Simulation summary

r2SCAN+rVV10 run on rock salt-structured VC(110)/CuAu(101) interface finished: interfacial spacing d = 1.99 Å